DFT results

Calculations on NaLiH8N6C6O8 (space group P1) with PBE+D3(BJ) yield a mean nearest-neighbour (NN) distance of lithium for a coordination number of 11 of 2.484 angstrom.